Computed values

rev-vdW-DF2 gives SiF3N(CH3)2* → N(CH3)2* + SiF3* on Si-terminated C54-TiSi2(111) (remark: the barrier may be too low, as DFT didn't follow the whole path; DFT didn't follow the whole path) a N-Si separation at the saddle point for the dissociating bond of 2.46 Å, a ν‡ (magnitude of the imaginary frequency, fixed slab) of 16 cm⁻¹, a Bader charge on the adsorbate in the transition state (net) of -0.97 e and a zero-point energy contribution to the forward activation barrier of -0.04 eV.

rev-vdW-DF2 gives the reaction SiN(CH3)2* → N(CH3)2* + Si* on Si-terminated hexagonal MoSi2(10-11) a N-Si separation at the saddle point for the dissociating bond of 2.47 Å, a ν‡ (magnitude of the imaginary frequency, fixed slab) of 87 cm⁻¹, a Bader charge on the adsorbate in the transition state (net) of -0.50 e and a zero-point energy contribution to the forward activation barrier of -0.02 eV.